Calculations on Te4O9 (R-3) with HSE06 hybrid DFT yield a calculated Eg of 3.60 eV.
Calculations on CaAg2SiO4 (P213) with HSE06 hybrid DFT yield a calculated Eg^dir of 1.89 eV, a calculated energy gap including spin-orbit interaction of 1.82 eV, a crystallographic density Dx of 5.23 g/cm^3 and an E_compound − E_competing phases of 252 meV per atom.
With r2SCAN meta-GGA, we obtain for a Sc2O3(0001) slab (R-3m) an IP of 8.14 eV.
Calculations on a Fe2MnSi(102) slab (P42/mmc) with r2SCAN meta-GGA yield an electron work function of 4.29 eV.
Calculations on the (103) surface of Zr2GaSi3 (Pmma) with r2SCAN meta-GGA yield a surface formation energy of 1.53 J/m^2.
With r2SCAN meta-GGA, we obtain for CsPd6Te2 (P4/mmm) a shear modulus of elasticity of 19 GPa and an E of 50 GPa.
With r2SCAN meta-GGA, we obtain for Ca2IrO4 (P-62m) (remark: the magnetic order is undecided) a net spin moment of 0.05 μ_B/atom.
With r2SCANh, we obtain for K6Cu3MnTa2Se4S8 (Fddd) an atomic volume of 26.9 A^3/atom.
With HSE06 hybrid DFT, we obtain for Nb2WO8 (Pmmn) a calculated Eg of 3.09 eV.
With r2SCAN meta-GGA, we obtain for Ba2TaN3 (C2/c) a crystallographic density Dx of 6.79 g/cm^3, an E_compound − E_competing phases of -256 meV per atom and a cohesive energy Ec of 5.72 eV per atom.
Calculations on ordered CuAlSe1.5S0.5 (C2) with HSE06 hybrid DFT yield a net spin moment of 0.00 μ_B/atom.
With r2SCAN+rVV10, we obtain for a Ho3Er3Ta4B20(011) slab (Cmmm) an electron work function of 3.82 eV.
With HSE06 hybrid DFT, we obtain for SrLaMg2O3F3 (Pmc21) a calculated Eg^dir of 6.35 eV, a crystallographic density Dx of 5.01 g/cm^3 and an E_compound − E_competing phases of 116 meV per atom.
Calculations on Pd5SnP (P4/mmm) with r2SCAN meta-GGA yield a shear modulus of elasticity of 44 GPa and an E of 121 GPa.
With r2SCAN meta-GGA, we obtain for an isolated Cu solute atom in Hf6N5 (C2/m) a dissolution energy of copper of 1.96 eV, a solution energy of Cu at the solubility limit of 2.18 eV, a relaxation volume of the Cu solute of 11.9 Å³ and a ΔH_sol(saturation) − ΔH_sol(elemental reference) of 0.21 eV.
Calculations on Zr2Si3 (Pmma) with r2SCAN meta-GGA yield an E_form of -0.78 eV per atom.